Calculations on Mg2TeS (space group R3m, rhombohedral) (temperature: 300, grain: 20, mass of: S, mass: 127.6) with Boltzmann equation in r2SCAN+rVV10, with S's mass set to 127.6 yield a share of κ_lat due to interband phonon tunnelling at room temperature (r2SCAN, Boltzmann equation, mass substitution on one element) of 0.53 %, a 4-phonon to total scattering rate ratio τ_4ph⁻¹/τ_tot⁻¹ for heat-carrying modes with one element's mass rescaled (phonon BTE, r2SCAN, 300 K) of 15.0 %, a mean free path Λ_50 at which the normalized cumulative κ_lat reaches 0.5 (r²SCAN BTE, one element's mass modified, T = 300 K) of 60.8 nm, a lattice thermal conductivity along the a axis at room temperature from the Boltzmann transport equation in r2SCAN with the atomic mass of one element changed of 13.04 W/(m K), a r2SCAN lattice thermal conductivity κ_lat in the b direction at room temperature from the Boltzmann transport equation with one element's mass altered of 13.04 W/(m K) and a lattice thermal conductivity along the c axis at room temperature (BTE, r2SCAN, one element's mass modified) of 10.78 W/(m K).
Calculations on RaSc2F8 (space group C2/m) (temperature: 300, mass of: Ra, mass: 137.3) with Boltzmann equation in r2SCAN, with Ra's mass set to 137.3 yield a share of κ_lat due to interband phonon tunnelling at room temperature (r2SCAN, Boltzmann equation, mass substitution on one element) of 22.00 %, a 4-phonon to total scattering rate ratio τ_4ph⁻¹/τ_tot⁻¹ for heat-carrying modes with one element's mass rescaled (phonon BTE, r2SCAN, 300 K) of 7.0 %, a mean free path Λ_50 at which the normalized cumulative κ_lat reaches 0.5 (r²SCAN BTE, one element's mass modified, T = 300 K) of 7.8 nm, a lattice thermal conductivity along the a axis at room temperature from the Boltzmann transport equation in r2SCAN with the atomic mass of one element changed of 2.86 W/(m K), a r2SCAN lattice thermal conductivity κ_lat in the b direction at room temperature from the Boltzmann transport equation with one element's mass altered of 2.43 W/(m K) and a lattice thermal conductivity along the c axis at room temperature (BTE, r2SCAN, one element's mass modified) of 3.14 W/(m K).
Calculations on Cu2GeTeS2 (space group Imm2, orthorhombic) (temperature: 300, mass of: Ge, mass: 28.1) with Boltzmann equation in r2SCAN, with Ge's mass set to 28.1 yield a share of κ_lat due to interband phonon tunnelling at room temperature (r2SCAN, Boltzmann equation, mass substitution on one element) of 1.54 %, a 4-phonon to total scattering rate ratio τ_4ph⁻¹/τ_tot⁻¹ for heat-carrying modes with one element's mass rescaled (phonon BTE, r2SCAN, 300 K) of 14.2 %, a mean free path Λ_50 at which the normalized cumulative κ_lat reaches 0.5 (r²SCAN BTE, one element's mass modified, T = 300 K) of 126.6 nm, a lattice thermal conductivity along the a axis at room temperature from the Boltzmann transport equation in r2SCAN with the atomic mass of one element changed of 7.21 W/(m K), a r2SCAN lattice thermal conductivity κ_lat in the b direction at room temperature from the Boltzmann transport equation with one element's mass altered of 5.02 W/(m K) and a lattice thermal conductivity along the c axis at room temperature (BTE, r2SCAN, one element's mass modified) of 4.91 W/(m K).
Calculations on CaZnSn2As4 (space group I-4, tetragonal) (temperature: 300, mass of: Ca, mass: 24.3) with Boltzmann equation in r2SCAN+rVV10, with Ca's mass set to 24.3 yield a share of κ_lat due to interband phonon tunnelling at room temperature (r2SCAN, Boltzmann equation, mass substitution on one element) of 7.84 %, a 4-phonon to total scattering rate ratio τ_4ph⁻¹/τ_tot⁻¹ for heat-carrying modes with one element's mass rescaled (phonon BTE, r2SCAN, 300 K) of 13.5 %, a mean free path Λ_50 at which the normalized cumulative κ_lat reaches 0.5 (r²SCAN BTE, one element's mass modified, T = 300 K) of 8.7 nm, a lattice thermal conductivity along the a axis at room temperature from the Boltzmann transport equation in r2SCAN with the atomic mass of one element changed of 1.70 W/(m K), a r2SCAN lattice thermal conductivity κ_lat in the b direction at room temperature from the Boltzmann transport equation with one element's mass altered of 1.70 W/(m K) and a lattice thermal conductivity along the c axis at room temperature (BTE, r2SCAN, one element's mass modified) of 1.48 W/(m K).